We ran GGA-PBEsol on rutile TiO2 with 2 Al for Ti and 1 O vacancy in 16 formula units (lowest arrangement found, (001) film at +1% biaxial strain, space group Cm, the ideal rutile cell's axes a ≤ b, single domain at 0 K and fixed strain) (remark: the same calculation in r2SCAN+rVV10 missed its lab check; the rutile cell can't hold a distortion that may lower it; functionals disagree on whether it's polar; seems to include a switch that may be irreversible; the cell is polar, so this may be a frozen ferroelectric's response; r2SCAN+rVV10 missed a lab check of how strain shifts anatase's soft mode; undoped rutile TiO2 comes out much too soft) and found that its out-of-plane ΔP at 1 MV/cm (softer polarity) is 40.40 μC/cm² and its stored energy density U (E = 1 MV/cm, out of plane, softer polarity) is 4.35 J/cm³.
When rutile TiO2 with 2 Al for Ti and 1 O vacancy in 8 formula units (lowest arrangement found, (001) film at -1% biaxial strain, space group Cm, the ideal rutile cell's axes a ≤ b, single domain at 0 K and fixed strain) is calculated with DFT-LDA (remark: the same calculation in r2SCAN+rVV10 missed its lab check; r2SCAN+rVV10 missed a lab check of how strain shifts anatase's soft mode; undoped rutile TiO2 comes out much too soft), the out-of-plane ΔP at 1 MV/cm (softer polarity) is 5.75 μC/cm² and the stored energy density U (E = 1 MV/cm, out of plane, softer polarity) is 2.88 J/cm³.